Computed values

potassium rhodium iridium antimonide KRhIrSb2 in P4/nmm, #129 / r2SCAN / bulk modulus: 44 GPa
lanthanum actinium silver arsenide LaAcAg2As4 in Cmm2, #35 / r2SCAN+rVV10 / total magnetic moment per atom: 0.0 μB/atom
scandium nickel silicide ScNiSi in Pnma, #62 / derived from the RPA on formation and cohesion (on PBEsol's orbitals) / RPA heat of formation per unit mass: 1.908 kJ/g
barium lutetium plutonium oxide Ba2LuPuO6 in C2/m, #12 / r2SCAN / total magnetic moment per atom: 0.0 μB/atom
Zr2In intermetallic in Cmmm, #65 / r2SCAN / total magnetic moment per atom: 0.2 μB/atom
LiMo2S4F in R-3m / r2SCAN+rVV10 / G-modulus: 30 GPa / elastic modulus: 75 GPa
Mg2AuIn2 intermetallic in Cmmm, #65 / PBE / density: 7.05 g/cm³ / cohesive energy of the solid: 2.41 eV/atom / N(E_F): 0.39 per eV per atom
VCrRh6 intermetallic in Pmmn, #59 / r2SCAN / formation energy: -0.3 eV/atom
lithium gold chloride Li4AuCl5 in P2/c, #13 / r2SCANh / atomic volume: 18 Å³ per atom
CdCrF4 in I4/mcm, start: HSE06 / G0W0 from HSE06 / G0W0 quasiparticle band gap with an HSE06 starting point: 4.46 eV / minimum direct quasiparticle gap within a single spin channel (G_0W_0, HSE06 starting point): 4.57 eV / CBM exchange splitting (G0W0, HSE06 starting point): 0.09 eV / VBM exchange splitting ΔE_ex (G₀W₀/HSE06): 4.32 eV
sodium bismuth technetium oxide NaBiTc2O6 in R32, #155 / a study of an altermagnet's splitting in HSE06 (with r2SCAN's k-mesh correction) (remark: from a coarse k-mesh) / HSE06-calculated average altermagnetic (AM) splitting of opposite-spin bands: 0.038 eV
Ba2Mn2SbAs3 in Imm2, #44 / r2SCAN+rVV10 / largest site-resolved magnetic moment: 3.97 μ_B / J_s: 0.00 T / energetic preference for ferromagnetism over the lowest-lying alternative ordering: -432 meV per magnetic atom
sodium lithium actinium phosphide NaLi2Ac3P4 in R-3m, #166 / r2SCAN+rVV10 / total magnetic moment per atom: 0.0 μB/atom
RbGe2Cl5 in Ama2 / a learned potential, which relaxed it where DFT didn't / volume after relaxation with a machine-learning potential only: 28.73 Å³ per atom / MLFF formation energy at the MLFF-optimized geometry: -1.241 eV/atom / energy above the hull after geometry optimization with a machine-learning force field alone: 63 meV per atom
AlSeBr in Pnma, #62 / HSE06+D3 / calculated direct gap E_g^dir: 4.00 eV / density: 3.84 g/cm³ / decomposition energy (negative if stable): 4 meV per atom [experimental value: AlSeBr (monoclinic, P21/m): density = 2.98 g/cm³]
sodium calcium gallium nitride NaCaGaN2 in P2/m, #10 / r2SCAN+rVV10 / atomic volume: 13 Å³ per atom